ωB97M-V//ωB97X-D3(BJ) run on gas-phase oxidative addition Rh(C2H4)Cp + SiHCl3 → RhH(SiCl3)(C2H4)Cp (remark: this method missed its lab check on activation energies) finished: activation enthalpy at 298 K (from separated reactants, singlet path) = -23.7 kJ/mol
r2SCAN-D4//ωB97X-D3(BJ) run on gas-phase dissociation La(NH2)(OiPr)2 → La(OiPr)2 + NH2 (remark: not checked against measurements) finished: bond dissociation energy at 0 K = 3.61 eV
DFT-r2SCAN run on monoclinic ZrO2 [P2_1/c], As substituting for Zr (AsZr), net spin 1 μB at charge -2 and 0 μB at charge -3 (remark: one charge is never the lowest (negative U); the same atoms are lower as another defect; this method missed its lab check) finished: transition level above valence band (-2/-3) = 4.04 eV, transition level below conduction band (-2/-3) = 0.11 eV
DFT-r2SCAN run on Ta2N [P-31m], vanadium interstitial migration finished: Bader charge of V (at the transition state) = 0.06 e, magnetic moment of V (at the transition state) = 0 μB, relaxation volume (at the transition state) = 16.0 Å³, shortest V-N distance (at the transition state) = 2.16 Å, shortest V-Ta distance (at the transition state) = 2.21 Å